GaMn₇N₂ (P4/mmm) | DFT-r2SCAN | elastic shear modulus 79 GPa | elastic modulus 194 GPa